Q: What does r2SCAN give for PdCoMg4La2 (Amm2)?
A: The Co magnetic moment is 1.65 Bohr magnetons.

Task: estimate the r2SCAN result for InHg2Au2PdLa3 (Amm2).
Answer: hyperbolic bandwidth 0.00 eV and average imaginary part of the interband relative permittivity (800–2500 nm) 35

Q: What does r2SCAN give for OsLi6N4 (P42/nmc)?
A: The N-site Vzz is 3.11 ×10²¹ V/m², the electric field gradient asymmetry η at the nitrogen nucleus is 0.27, the magnitude of CQ(N) is 1.54 MHz and the position of the highest-frequency peak in the nitrogen NQR spectrum is 1.26 MHz.

Q: What does r2SCAN+U give for NpMgEu2O6 (C2/m)?
A: The average Eu Bader charge is 1.86 e, the average Mg Bader charge is 1.76 e, the average Np Bader charge is 2.60 e and the average O Bader charge is -1.35 e.

Task: estimate the r2SCAN result for SmAgPb (P63mc).
Answer: bare plasma frequency ωpl 1.74 eV, root mean square (RMS) electron velocity on the Fermi surface 4.81 ×10⁵ m/s, ρ0λ product 91.2 ×10⁻¹⁶ Ω m², minimum plasma energy ħω_p 1.21 eV, ωp,max 1.95 eV and ρλ along the most favorable axis 76.8 ×10⁻¹⁶ Ω m²

Task: estimate the r2SCAN+rVV10 result for Ti2RhSe6 (C2/m).
Answer: bare plasma frequency ωpl 2.19 eV, root mean square (RMS) electron velocity on the Fermi surface 4.07 ×10⁵ m/s, ρ0λ product 47.4 ×10⁻¹⁶ Ω m², minimum plasma energy ħω_p 0.60 eV, ωp,max 3.60 eV and ρλ along the most favorable axis 18.7 ×10⁻¹⁶ Ω m²

Task: estimate the r2SCAN result for AuNbHf2 (P4/mmm).
Answer: Fermi-level DOS including spin-orbit effects 0.88 per eV per atom

Q: What does r2SCAN+rVV10 give for Hg2AsCl (Pmma)?
A: The enthalpy of formation is -0.36 eV/atom.

Q: What does r2SCAN give for AlPbIO6 (P312)?
A: The effective mass of electrons in the (001) plane is 0.62 m_e and the me* along c is 0.65 m_e.

Task: estimate the r2SCAN result for AlZn4La2Si3 (P-4m2).
Answer: magnitude of CQ(Al) 11.5 MHz and position of the highest-frequency peak in the aluminum NQR spectrum 3.45 MHz

Q: What does r2SCAN give for trigonal Na4UO11C3?
A: The n(O 2p) per atom summed over filled states is 4.7 and the barycentre of the filled part of the O 2p band referenced to the valence band edge Ev is -2.47 eV.

Q: What does r2SCAN+rVV10 give for BiCuHf (Pmma)?
A: The D(EF) is 0.51 per eV per atom.

Task: estimate the r2SCAN result for VUTlO6 (C2).
Answer: average Tl Bader charge 0.88 e, average U Bader charge 3.02 e, average V Bader charge 2.25 e and average O Bader charge -1.02 e

Task: estimate the r2SCAN result for PdYGe3 (P2/m).
Answer: reflectance at 450 nm 52 %, reflectance at 550 nm 52 %, reflectance at 633 nm 54 % and reflectance at 650 nm 54 %

Task: estimate the r2SCAN result for Sc3Ni8Ga (R3m).
Answer: volume-normalized absorption cross section of a small nanosphere in water (400–700 nm) 16 μm²/μm³ and volume-normalized absorption cross section of a small nanosphere in water (700–1350 nm) 3.8 μm²/μm³

Q: What does r2SCAN+rVV10 shifted to the HSE06 gap give for SrCa2Se3 (P-3m1)?
A: The long-wavelength index of refraction is 2.22, the optical dielectric constant is 4.92, the 589 nm refractive index is 2.32, the Δn(λ → ∞) is 0.002, the birefringence (λ = 589 nm) is 0.003 and the Abbe's number is 16.

Q: What does r2SCAN give for AlNi4Sc2Si3 (P-4m2)?
A: The D(EF) is 0.56 per eV per atom.

Task: estimate the r2SCAN result for InPd8Te2 (C2/m).
Answer: volume-normalized absorption cross section of a small nanosphere in water (400–700 nm) 19 μm²/μm³ and volume-normalized absorption cross section of a small nanosphere in water (700–1350 nm) 4.1 μm²/μm³

Q: What does r2SCAN give for Mn3GeN (I4/mcm)?
A: The n(Mn 3d) per atom summed over filled states is 5.6, the Mn 3d-band center vs. EF (occupied states) is -3.02 eV, the n(Ge 4s) per atom summed over filled states is 1.6, the Ge 4s-band center vs. EF (occupied states) is -9.39 eV, the n(Ge 4p) per atom summed over filled states is 3.4 and the Ge 4p-band center vs. EF (occupied states) is -3.59 eV.

Task: estimate the r2SCAN result for ReSr2NaO6 (P21/c).
Answer: electron band mass 1.60 m_e

Task: estimate the r2SCAN result for Rh3U2Si5 (Ibam).
Answer: net magnetic moment μ 0.00 μB/atom

Task: estimate the r2SCAN result for Be3Rb2Se4 (Ibam).
Answer: Rb-site Vzz -2.95 ×10²¹ V/m², electric field gradient asymmetry η at the rubidium nucleus 0.43, magnitude of CQ(Rb) 9.53 MHz, position of the highest-frequency peak in the rubidium NQR spectrum 4.91 MHz, Se-site Vzz -7.35 ×10²¹ V/m² and electric field gradient asymmetry η at the selenium nucleus 0.81

Q: What does r2SCAN give for Cu2La5Ge (I4/mcm)?
A: The D(EF) is 0.99 per eV per atom.

Q: What does r2SCAN give for IrOsEuSi2 (I-4m2)?
A: The unscreened Drude plasma energy is 3.74 eV, the minimum Drude plasma frequency over polarization directions is 3.33 eV, the first (lowest) plasmon energy is 17.08 eV, the fraction of incident sunlight absorbed by an opaque specimen is 51 %, the light transmittance τv of a 10 nm layer is 34 % and the hyperbolic bandwidth is 0.00 eV.